First-principles data

## pristine m-HfO₂(1̄11), ordered monolayer of the sulfonic acid C18H38O3S (R-SO3H → RSO3* + H*, R = octadecyl, H* on a surface anion)
rev-vdW-DF2 results
remark: this kind of calculation missed its lab check
grafting density σ with the lower energy per molecule (tested at 2.29 and 4.58): 2.29 molecules/nm²

## adsorbate-free Cu(111) surface, ordered monolayer of the phosphonic acid C6H6F9O3P (R-PO(OH)2 → RPO3H* + ½ H2, R = 1H,1H,2H,2H-perfluorohexyl)
r2SCAN+rVV10 on rev-vdW-DF2 geometries results
remark: this kind of calculation missed its lab check
optimal packing density among 2.6, 3.04 and 3.64 (lowest energy per molecule): 3.64 molecules/nm²

## α-cristobalite SiO2(101) with 4.9 single silanols per nm², ordered monolayer of the silanetriol C12H12O3Si (O-H* + R-Si(OH)3 → O-Si(OH)2R* + H2O, R = biphenyl-4-yl)
r2SCAN+rVV10 on rev-vdW-DF2 geometries results
remark: this kind of calculation missed its lab check; the silanes aren't cross-linked; at one density or more, includes a rearrangement of the surface
grafting density σ with the lower energy per molecule (tested at 2.45 and 4.9): 2.45 molecules/nm²

## bare W(110), ordered monolayer of the thiol C11H24OS (R-SH → RS* + ½ H2, R = 11-hydroxyundecyl)
optB88-vdW on rev-vdW-DF2 geometries results
remark: this kind of calculation missed its lab check
optimal packing density among 3.54, 4.04 and 4.72 (lowest energy per molecule): 3.54 molecules/nm²

## pristine m-WO₃(001), ordered monolayer of the carboxylic acid C12H24O2 (R-COOH → RCOO* + H*, R = undecyl, H* on a surface anion)
r2SCAN+rVV10 on rev-vdW-DF2 geometries results
remark: this kind of calculation missed its lab check; at one density or more, protons moved, so the layer isn't quite the equation's product
grafting density σ with the lower energy per molecule (tested at 1.84 and 3.69): 3.69 molecules/nm²

## bare Cu2O(111), ordered monolayer of the carboxylic acid C3H6O2 (R-COOH → RCOO* + H*, R = ethyl, H* on a surface anion)
BEEF-vdW on rev-vdW-DF2 geometries results
remark: this kind of calculation missed its lab check; a non-stoichiometric surface may be more stable; at one density or more, not every molecule is bonded to the surface; at one density or more, protons moved, so the layer isn't quite the equation's product; at one density or more, includes a rearrangement of the surface
grafting density σ with the lower energy per molecule (tested at 3.23 and 4.84): 3.23 molecules/nm²

## bare α-Al₂O₃(0001) slab, ordered monolayer of the amine C8H19N (R-NH2 → RNH2*, R = octyl)
rev-vdW-DF2 results
remark: this kind of calculation missed its lab check
optimal packing density among 2.56, 3.41 and 5.11 (lowest energy per molecule): 2.56 molecules/nm²

## adsorbate-free Ta(110) surface, ordered monolayer of the thiol C8H18S (R-SH → RS* + ½ H2, R = octyl)
r2SCAN+rVV10 on rev-vdW-DF2 geometries results
remark: this kind of calculation missed its lab check
optimal packing density among 3.72, 4.35 and 5.21 (lowest energy per molecule): 3.72 molecules/nm²

## adsorbate-free Ru(0001) surface, ordered monolayer of the carboxylic acid C13H10O2 (R-COOH → RCOO* + ½ H2, R = biphenyl-4-yl)
r2SCAN+rVV10 on rev-vdW-DF2 geometries results
remark: this kind of calculation missed its lab check
optimal packing density among 3.17, 3.97 and 4.54 (lowest energy per molecule): 4.54 molecules/nm²

## bare TiN(100), ordered monolayer of the phosphonic acid C10H6F17O3P (R-PO(OH)2 → RPO3H* + ½ H2, R = 1H,1H,2H,2H-perfluorodecyl)
rev-vdW-DF2 results
remark: this kind of calculation missed its lab check
optimal packing density among 2.8, 3.2 and 3.74 (lowest energy per molecule): 3.20 molecules/nm²

## bare Mo(110), ordered monolayer of the sulfonic acid C12H26O3S (R-SO3H → RSO3* + ½ H2, R = dodecyl)
rev-vdW-DF2 results
remark: this kind of calculation missed its lab check
optimal packing density among 3.58, 4.09 and 4.77 (lowest energy per molecule): 4.77 molecules/nm²

## adsorbate-free Ir(111) surface, ordered monolayer of the phosphonic acid C8H19O3P (R-PO(OH)2 → RPO3H* + ½ H2, R = octyl)
optB88-vdW on rev-vdW-DF2 geometries results
remark: this kind of calculation missed its lab check
optimal packing density among 3.93, 4.49 and 5.24 (lowest energy per molecule): 3.93 molecules/nm²

## bare monoclinic ZrO2(-111), ordered monolayer of the thiol C4H10S (R-SH → RS* + H*, R = butyl, H* on a surface anion)
rev-vdW-DF2 results
remark: this kind of calculation missed its lab check; at one density or more, protons moved, so the layer isn't quite the equation's product
grafting density σ with the lower energy per molecule (tested at 2.25 and 4.51): 2.25 molecules/nm²

## H/Si(111) (1 ML, on-top sites), ordered monolayer of the alkene C4H8 (Si-H* + R-CH=CH2 → Si-CH2CH2R*, R = ethyl)
BEEF-vdW on rev-vdW-DF2 geometries results
remark: this kind of calculation missed its lab check
optimal packing density among 3.13, 3.91 and 5.21 (lowest energy per molecule): 3.13 molecules/nm²

## adsorbate-free Ag(111) surface, ordered monolayer of the carboxylic acid C5H10O2 (R-COOH → RCOO* + ½ H2, R = butyl)
rev-vdW-DF2 results
remark: this kind of calculation missed its lab check
optimal packing density among 3.97, 4.63 and 5.56 (lowest energy per molecule): 3.97 molecules/nm²

## 4H-SiC(0001), with one OH on each top Si atom, ordered monolayer of the silanetriol C18H40O3Si (O-H* + R-Si(OH)3 → O-Si(OH)2R* + H2O, R = octadecyl)
rev-vdW-DF2 results
remark: this kind of calculation missed its lab check; on the hexagonally stacked one of this polytype's two terraces; the silanes aren't cross-linked; at one density or more, a proton has passed between the heads, so the equation gives their average form
optimal packing density among 3.49, 4.07 and 4.88 (lowest energy per molecule): 4.07 molecules/nm²

## bare anatase TiO2(101), ordered monolayer of the carboxylic acid C7H6O2 (R-COOH → RCOO* + H*, R = phenyl, H* on a surface anion)
rev-vdW-DF2 results
remark: this kind of calculation missed its lab check; at one density or more, protons moved, so the layer isn't quite the equation's product
optimal packing density among 2.58, 3.45 and 5.17 (lowest energy per molecule): 3.45 molecules/nm²

## OH/NH-terminated β-Si₃N₄(0001) (6.0 and 6.0 nm⁻², respectively), ordered monolayer of the silanetriol C12H12O3Si (O-H* + R-Si(OH)3 → O-Si(OH)2R* + H2O, R = biphenyl-4-yl)
optB88-vdW on rev-vdW-DF2 geometries results
remark: this kind of calculation missed its lab check; the silanes aren't cross-linked
grafting density σ with the lower energy per molecule (tested at 2 and 4): 2.00 molecules/nm²